DFT results

r²SCAN+SOC run on AgGaGeSe4 in I-4 finished: undoped Seebeck coefficient (900 K) = -669 μV/K
r²SCAN+rVV10 and r²SCAN run on berndtite (SnS2) in P-3m1 finished: mean longitudinal polar phonon = 37 meV
r²SCAN+U run on FePO4 in Cmcm, O 1s XPS peak finished: binding energy from the valence band top = 529.07 eV
HSE06+SOC run on Sr2Ca3Sb4 in P21/c finished: undoped Seebeck coefficient (best conducting, 300 K) = 155 μV/K, undoped Seebeck coefficient (best conducting, 600 K) = 51 μV/K, undoped Seebeck coefficient (best conducting, 900 K) = 4 μV/K, undoped Seebeck coefficient (second, 300 K) = -649 μV/K, undoped Seebeck coefficient (second, 600 K) = -474 μV/K, undoped Seebeck coefficient (second, 900 K) = -388 μV/K
r2SCAN meta-GGA run on MnSc2S4 in C2/m, at 600 K finished: lattice thermal conductivity = 1.8 W/(m K), isotopically pure lattice thermal conductivity = 1.8 W/(m K), lattice thermal conductivity in 100 nm grains = 1.5 W/(m K), lattice thermal diffusivity = 0.91 mm²/s, isochoric heat capacity = 1.99 MJ/(m³ K), heat capacity weighted anharmonic linewidth percent of frequency = 5.7
HSE06+SOC run on Ag2CdSiSe2S2 in C2, holes finished: Seebeck coefficient at 300 K (doping 1e+18 per cm³) = 569 μV/K, Seebeck coefficient at 300 K (doping 1e+19 per cm³) = 372 μV/K, Seebeck coefficient at 300 K (doping 1e+20 per cm³) = 184 μV/K, Seebeck coefficient at 300 K (doping 1e+21 per cm³) = 61 μV/K
r²SCAN+U run on Sr6MnIn(BO3)6 in P-1 finished: mean on site force constant (Sr) = 118 N/m, mean on site force constant (Mn) = 329 N/m, mean on site force constant (In) = 259 N/m, mean on site force constant (B) = 612 N/m, mean on site force constant (O) = 300 N/m
r²SCAN+SOC run on AgAlSe2 in P-4m2, CB electrons finished: Seebeck coefficient at 300 K (doping 1e+18 per cm³) = -266 μV/K, Seebeck coefficient at 300 K (doping 1e+19 per cm³) = -102 μV/K, Seebeck coefficient at 300 K (doping 1e+20 per cm³) = -27 μV/K
r2SCAN meta-GGA run on Ba2ZnSi2O7 in C2/c finished: energy above hull = 0.0 meV/atom, cohesive energy = 5.90 eV/atom, density = 4.72 g/cm³; vs experiment: Ba2ZnSi2O7 (C2/c): density 4.75 g/cm³ (Eu-doped)
r²SCAN+rVV10 run on InGa3Sb4 in P-43m finished: mean phonon frequency = 139 cm-1, Debye temperature of the mean phonon frequency = 266 K, widest phonon gap = 0 cm-1, zero point energy = 25.8 meV/atom, isochoric specific heat at 298 K = 0.235 J/(g K)
r²SCAN+SOC run on Bi2Sn3Te2S4 in R-3m (remark: The undoped crystal's own electrons and holes change the coefficient by 10 μV/K or more up to 10¹⁹ per cm³ at 300 K, up to 10²⁰ at 600 K and up to 10²⁰ at 900 K, and the second set's often at heavier doping and lower temperature too. Those values hang on the gap, and on giving electrons and holes the same relaxation time. r2SCAN usually makes a gap too narrow. HSE06 gives these bands a gap of 0.12 eV) finished: undoped conductivity over relaxation time (300 K) = 0.81 ×10¹⁸ per Ω m s, undoped conductivity over relaxation time (600 K) = 2.9 ×10¹⁸ per Ω m s, undoped conductivity over relaxation time (900 K) = 5.5 ×10¹⁸ per Ω m s
r²SCAN+rVV10 run on orthorhombic SiSe2, at 300 K finished: frequency below which heat is carried (50%) = 89 cm-1, frequency below which heat is carried (90%) = 197 cm-1